DFT results

| formula | case | theory | IAO partial charge of Mn [e] | intrinsic atomic orbital charge on the 1-hydroxyethane-1,1-diphosphonate ligand [e] | average intrinsic atomic orbital (IAO) charge per coordinated water molecule [e] | charge of the most positive hydrogen atom in the intrinsic atomic orbital basis [e] | integrated spin density on Mn |
|---|---|---|---|---|---|---|---|
| aqueous [Mn(C2H7O7P2)(H2O)4]⁺ ion | octahedral, sextet, ligand bound by 2 phosphoryl O, protonated at alcohol O and phosphoryl O ×3; ligand, in any protonation state: 1-hydroxyethane-1,1-diphosphonate | ωB97M-V/SMD//B3LYP-D4 with no outer waters | 1.46 | -0.72 | 0.07 | 0.450 | 4.80 |